HSE06 ΔSCF on r2SCAN+rVV10 geometries run on amorphous Ta2O5 with a surface OH density of 4.7 nm⁻², surface Ta atom (bonded to 5 O, and to Br of the adsorbate; 1.9 Å below the adsorbate-free surface's top heavy atom) beside reacted HBr (split into Br (on Ta) and H (on O)), adsorbed at a surface density of 0.79 × 10¹⁴ per cm² (remark: its lab check passed, but had no case like this; one small patch, and a learned potential made the glass; the surface is metastable, as it has a lower form; other products may be lower; less sure for a transition metal in a compound) finished: Ta 4f7/2 relative binding energy (substrate line set to zero) = -0.05 eV
RPBE ΔSCF on r2SCAN+rVV10 geometries run on TaN(100) (cubic, clean, distorted), surface Ta atom (bonded to 4 N, and to N of the adsorbate; 0.5 Å below the adsorbate-free surface's top heavy atom) beside intact adsorbed W(NtBu)2(NMe2)2, adsorbed at a surface density of 0.65 × 10¹⁴ per cm² (remark: its lab check passed, but had no case like this; the thin slab distorts; the surface is metastable, as it has a lower form; the slab is probably too thin, so it may be 0.4 eV off; at best metastable, as a reacted form is lower; a bond of the surface opens) finished: Ta 4f7/2 relative binding energy (substrate line set to zero) = -0.58 eV
r2SCAN ΔSCF on r2SCAN+rVV10 geometries run on bare (111) surface of cubic bixbyite In2O3, Ta atom (in Cl4Ta; bonded to 4 Cl, and to 2 O of the surface) of reacted TaCl5 (split into Cl4Ta (on In and O) and Cl (on In)), adsorbed at a surface density of 0.56 × 10¹⁴ per cm² (remark: not checked against measurements; other products may be lower; less sure for a transition metal in a compound) finished: Ta 4f7/2 chemical shift referenced to the tantalum atom bonded to 5 Cl in the free TaCl5 molecule = -2.38 eV, Ta 4f7/2 CLS in the initial-state approximation, relative to Ta bonded to 5 Cl in an isolated TaCl5 molecule = -1.36 eV, final-state contribution to the Ta 4f7/2 core-level shift relative to Ta bonded to 5 Cl in gas-phase TaCl5 = -1.02 eV
r2SCAN ΔSCF on r2SCAN+rVV10 geometries run on Si(100)-(2×1):H,NH2 with one of each on every dimer and all NH2 along the same edge of the row, Ta atom (bonded to 5 Cl, and to N of the surface) of intact adsorbed TaCl5, adsorbed at a surface density of 0.85 × 10¹⁴ per cm² (remark: not checked against measurements; less sure, as electrons probably drifted into a level that the hole pulls down; less sure for a transition metal in a compound) finished: Ta 4f7/2 chemical shift referenced to the tantalum atom bonded to 5 Cl in the free TaCl5 molecule = -3.24 eV, final-state contribution to the Ta 4f7/2 core-level shift relative to Ta bonded to 5 Cl in gas-phase TaCl5 = -2.29 eV
HSE06 ΔSCF on r2SCAN+rVV10 geometries run on hydroxyl-terminated α-Al2O3(0001) at a bridging OH coverage of 15.3 nm⁻², Ta atom (in Cl3Ta; bonded to 3 Cl, and to 3 O of the surface) of the adsorbed product of the step O-H* + O-TaCl4* → (O)2TaCl3* + HCl (earlier: TaCl5 binds at O-H and loses Cl as HCl), adsorbed at a surface density of 0.73 × 10¹⁴ per cm² (remark: not checked against measurements; the product may have lower forms; less sure for a transition metal in a compound) finished: Ta 4f7/2 chemical shift referenced to the tantalum atom bonded to 5 Cl in the free TaCl5 molecule = -3.17 eV